Calculated properties

When Co2Hf3Si4(110) surface (space group C2/m) (14.2 Å thick) is calculated with hybrid DFT (HSE06), the work function is 3.69 eV.

When Sc5AlN6 (space group Pmmm) is calculated with hybrid DFT (HSE06), the calculated widest gap near the Fermi level is 1.168 eV and the calculated gap between filled and empty levels is 1.168 eV.

When LaAu9Bi2 (space group C2/m) is calculated with DFT (r2SCAN), the lattice constant a is 9.735 Å, the lattice constant b is 5.622 Å and the lattice constant c is 9.899 Å.

When Sn2SiN4 (space group Imma) is calculated with DFT (PBEsol), the hole mass (harmonic mean over directions) is 0.931 m_e, the shear modulus (Hill average) is 120.8 GPa, the Young's modulus (Hill average) is 303.0 GPa, the highest zone-centre vibration of the computed cell is 797.6 cm⁻¹, the energy of mixing from Si3N4 and Sn3N4 in the Fd-3m structure is 116.9 meV/atom and the Poisson's ratio (Hill average) is 0.254.

When the neutral lithium interstitial (Li(i)) in Sc3Ga3Al2N8 (space group P-4) (pure-element reservoirs, 32-atom supercell) is calculated with DFT (PBEsol), the formation energy is 1.19 eV.

We ran DFT (r2SCAN) on Sr substituting for Sc in ScCuZrSe4 (space group Imma) (1 in 4) and found that its substitution energy is 1.34 eV.

We ran MS0 on substitutional indium on the aluminum site (In(Al)) (4-fold site) in Sr2Pt4CuAl3 (space group P-4m2) (site fraction 1/12) and found that its density of states within about 0.4 eV of the Fermi level is 0.432 states/eV per atom.

When Na2AgTl3S6 (space group C2/m) is calculated with DFT (PBEsol) (remark: doubtful: the cell and its end members may not have kept one structure), the energy of mixing from AgTlS2 and NaTlS2 in the R-3m structure is 9.522 meV/atom.